DFT results

We ran LDA on B2 IrAl (Pm-3m) (at 4 GPa) and found that its mean Fermi velocity is 4.819 10⁵ m/s. We ran r2SCAN+rVV10 on trigonal GaBNSb (P3m1) (remark: doubtful) and found that its mean Fermi velocity is 9.416 10⁵ m/s. When orthorhombic AuAg3 (Cmmm) (+1.5% uniaxial strain along [001]) is calculated with rSCAN (remark: doubtful), the mean Fermi velocity is 11.78 10⁵ m/s. We ran r²SCAN on Sc2TeSe (R-3m) (on the lattice of Bi2TeSe) (remark: doubtful) and found that its mean Fermi velocity is 2.374 10⁵ m/s. When delta-AuSn (P63/mmc) (-3% biaxial strain in the (11-20) plane) is calculated with GGA-PBEsol (remark: doubtful), the mean Fermi velocity is 10.82 10⁵ m/s. We ran GGA-PBEsol on Heusler MnFe2Al (on the lattice of VFe2Al) and found that its mean Fermi velocity is 1.228 10⁵ m/s and its largest spin moment on one atom is 2.259 μB. When VCoNiSi (I-4m2) (at 16 GPa) is calculated with rev-vdW-DF2, the mean Fermi velocity is 1.943 10⁵ m/s. When Ag (Im-3m) is calculated with GGA-PBEsol, the mean Fermi velocity is 13.62 10⁵ m/s, the elastic constant C11 is 109.0 GPa, the elastic constant C12 is 118.5 GPa and the elastic constant C44 is 71.85 GPa. We ran SCAN on tetragonal Li2InSb (P4/mmm) (+2.4% biaxial strain in the (001) plane) (remark: doubtful) and found that its mean Fermi velocity is 9.890 10⁵ m/s. When trigonal PbGeNAs (P3m1) is calculated with GGA-PBEsol (remark: doubtful), the mean Fermi velocity is 9.650 10⁵ m/s. When cubic Au3La (Fm-3m) is calculated with PBEsol+SOC, the mean Fermi velocity is 6.879 10⁵ m/s. We ran WC on alpha-Ga (remark: doubtful) and found that its mean Fermi velocity is 7.304 10⁵ m/s.